Computed values

According to HSE06@PBE, monoclinic GeSi3O8 (C2) (+4.5% biaxial strain parallel to (001), zero out-of-plane strain) has a calculated band gap of 6.3 eV.

According to rev-vdW-DF2, Al4TeSeS2 (P3m1) has a calculated band gap of 0.4 eV.

At the LDA level, Al4HfZrC5 (R3m) (at 3 GPa) shows a calculated band gap of 0.0 eV.

According to HSE06, orthorhombic NaCuH2Te2 (Pccm) has a calculated band gap of 2.3 eV.